Calculated properties

1. the gas-phase ion-pair formation e⁻ + AlHCl2 → AlCl2⁺ + H⁻ + e⁻: PBE0-D3(BJ)//ωB97X-D3(BJ) (remark: not checked against measurements) thermochemical threshold energy at 0 K 10.71 eV
2. electron-impact fragmentation of RuBr2(CO)2 gas into the anion RuBr2(CO)⁻ and the cation CO⁺: ωB97M-V//ωB97X-D3(BJ) (remark: not checked against measurements) thermochemical threshold energy at 0 K 12.46 eV
3. gas-phase dissociative ionization e⁻ + 4-FC6H4NH2 → C6H6N⁺ (SMILES Nc1cc[c]cc1) + F + 2 e⁻, parent molecule: 4-fluoroaniline: ωB97M-V//ωB97X-D3(BJ) thermochemical threshold energy at 0 K 13.05 eV
4. the gas-phase dissociative ionization e⁻ + dmp → (CH3)2NCH2CHCH2 + H⁺ + 2 e⁻, parent molecule: 3-dimethylaminopropyl radical: CCSD(T)//ωB97X-D3(BJ) (remark: not checked against measurements) thermochemical threshold energy at 0 K 14.97 eV
5. As(NH2)⁺ + H + 2e⁻ channel in electron ionization of gaseous AsH(NH2): r2SCAN-D4//ωB97X-D3(BJ) (remark: not checked against measurements) thermochemical threshold energy at 0 K 10.47 eV
6. reaction PF4(g) + e⁻ → PF3(g) + F⁻(g): PBE0-D3(BJ)//ωB97X-D3(BJ) (remark: not checked against measurements) thermochemical threshold energy at 0 K -0.75 eV
7. gas-phase dissociative electron attachment e⁻ + HfCl3(NHMe) → HfCl2(NHMe) + Cl⁻: r2SCAN-D4//ωB97X-D3(BJ) (remark: not checked against measurements) thermochemical threshold energy at 0 K 1.72 eV
8. PHCl⁺ + H + 2e⁻ channel in electron ionization of gaseous PH2Cl: ωB97M-V//ωB97X-D3(BJ) (remark: not checked against measurements) thermochemical threshold energy at 0 K 12.24 eV